Computed values

| Compound | System | Method | Remark | Result |
|---|---|---|---|---|
| OH-terminated amorphous SiO2 (4.1 OH nm⁻²) | reaction [C2H3O2]* + HfCpCl3 → Cl* + [C2H3O2]Hf(C5H5)Cl2 (HfCpCl3 = trichloro(cyclopentadienyl)hafnium) at a full inhibitor layer of acetic acid (bound by AcOH + OH* → C2H3O2* + H2O; 3.4 per nm²), 1.45 nm² supercell, gas pressure 10 Pa | transition-state theory on rev-vdW-DF2//r²SCAN+rVV10 | not checked against measurements; an unconfirmed saddle; one patch of a glass that a learned potential made; the slab has a lower form; with estimated vibrations | Arrhenius activation energy for reaction from the adsorbed state (250 °C) 1.15 eV; log10 k_fwd (k_fwd in s⁻¹, adsorbed reactant) at 250 °C 2.0; log10 kr (reverse reaction, kr in s⁻¹) at 250 °C 3.1; log10 of the reaction probability per impingement at T = 250 °C -10.5 |
| sapphire (Al2O3) | complex formed by a substitutional C impurity at the O site and a substitutional Ga impurity at the Al site (CO–GaAl), charge -2, C1 symmetry, local vibrational mode: the 2nd highest of 2 | r²SCAN | its lab check passed, but had no case like this; the structure may be metastable in r2SCAN; may lie within the host's longitudinal optical band | harmonic isotope shift ν(¹³C) − ν(¹²C) for substitution of the defect C atom -23.7 1/cm |